Computed values

Compound	Space group	System	Theory	Result
cubic WNb3	Fm-3m, cubic	-	PBE	volume per atom 17.4 Å3/atom
MnP-type platinum monogermanide	-	(100) face, 8.6 Å film	PBEsol	WF 4.88 eV
Ta3Nb3Ru2C4	P-3m1	-	PBE	a 3.127 Å; unit-cell parameter c 18.59 Å
monoclinic Sn2Si4C5Ge	Cm, monoclinic	-	LAK	average DOS within approximately ±0.4 eV of the Fermi level 0.093 states/eV per atom